| Compound | Space group | Case | experimental value | Theory | Remark | Result |
|---|---|---|---|---|---|---|
| TaTiCN | Imm2 | - | - | DFT-r2SCAN | - | electron-phonon coupling constant λ 0.982; electrons' mean free path at 300 K 2.003 nm |
| TiZrGe | Pmm2 | - | - | DFT-r2SCAN | - | electron-phonon coupling constant λ 0.564; electrons' mean free path at 300 K 3.196 nm |
| V3WSi2 | Fmm2 | - | - | DFT-r2SCAN | - | electron-phonon coupling constant λ 0.879; electrons' mean free path at 300 K 1.813 nm |
| Mo | Im-3m | -1.6% biaxial strain in the (110) plane | Mo (bcc, Im-3m): electron–phonon coupling constant = 0.41 (by McMillan's formula, Coulomb pseudopotential taken as 0.13) | DFT-r2SCAN | - | electron-phonon coupling constant λ 0.416; electrons' mean free path at 300 K 13.62 nm |
| ScZr2N3 | Immm | - | - | DFT-r2SCAN | - | electron-phonon coupling constant λ 0.544; electrons' mean free path at 300 K 7.586 nm |
| Ca2PdRh | Fm-3m | - | - | DFT-r2SCAN | doubtful: two programs disagree under PBEsol | electron-phonon coupling constant λ 0.108 |
| BaPtInSn2 | Imm2 | - | - | DFT-r2SCAN | - | electron-phonon coupling constant λ 0.501; electrons' mean free path at 300 K 7.153 nm |
| HfNbN2 | Pmma | - | - | DFT-r2SCAN | - | electron-phonon coupling constant λ 0.546; electrons' mean free path at 300 K 4.210 nm |
| orthorhombic NiGe | Pnma | +3% uniaxial strain along [010], other dimensions held | - | DFT-r2SCAN | - | electron-phonon coupling constant λ 0.230; electrons' mean free path at 300 K 12.08 nm |
| Sc2TiC2 | C2/c | on the lattice of Sc2VC2 | - | DFT-r2SCAN | doubtful | electron-phonon coupling constant λ 0.173; electrons' mean free path at 300 K 7.069 nm |
| ZrNbWAl9 | Fmm2 | - | - | DFT-r2SCAN | doubtful | electron-phonon coupling constant λ 0.109; electrons' mean free path at 300 K 22.30 nm |
| CsCl-type PdIn | - | - | - | DFT-PBEsol | - | electron-phonon coupling constant λ 0.541; electrons' mean free path at 300 K 8.105 nm |
| BaCd4La | F-43m | on the lattice of BaMg4La | - | DFT-r2SCAN | - | electron-phonon coupling constant λ 0.778; electrons' mean free path at 300 K 2.958 nm |
| SrMg2Y | Fm-3m | - | - | DFT-r2SCAN | doubtful: two programs disagree under PBEsol | electron-phonon coupling constant λ 0.382 |
| Pt | - | - | electron–phonon coupling constant = 0.6 (empirical, from tunnelling, Tc and specific heat) | DFT-r2SCAN | - | electron-phonon coupling constant λ 0.679; electrons' mean free path at 300 K 5.106 nm |
| Mo2CSi | Imm2 | - | - | DFT-PBEsol | doubtful: the cells may differ in a second way, such as a distortion that only some of them made, so their differences needn't come from the stated change | electron-phonon coupling constant λ 0.723; electrons' mean free path at 300 K 2.879 nm |
| cubic TaC | - | - | electron–phonon coupling constant = 0.62 | DFT-r2SCAN | doubtful | electron-phonon coupling constant λ 0.983; electrons' mean free path at 300 K 3.600 nm |
| Ta2CN | Cmc21 | - | - | DFT-PBEsol | - | electron-phonon coupling constant λ 0.437; electrons' mean free path at 300 K 5.218 nm |
| Hf3TiC2N2 | Cmmm | - | - | DFT-r2SCAN | - | electron-phonon coupling constant λ 0.563; electrons' mean free path at 300 K 7.112 nm |
| Ga3AlN2P2 | P3m1 | -0.75% uniaxial strain along [11-20] | - | DFT-PBEsol | doubtful | electron-phonon coupling constant λ 0.171; electrons' mean free path at 300 K 24.16 nm |
| VTaP2 | Imm2 | on the lattice of VMoP2 | - | DFT-PBEsol | doubtful | electron-phonon coupling constant λ 0.052; electrons' mean free path at 300 K 35.59 nm |
| HfIn | P21/m | on the lattice of NbIn | - | DFT-r2SCAN | - | electron-phonon coupling constant λ 0.631; electrons' mean free path at 300 K 3.285 nm |
| LaAl3 | Pmmn | - | - | DFT-PBEsol | - | electron-phonon coupling constant λ 0.378; electrons' mean free path at 300 K 8.013 nm |
| ScTiW4 | F-43m | - | - | DFT-r2SCAN | - | electron-phonon coupling constant λ 0.205; electrons' mean free path at 300 K 9.634 nm |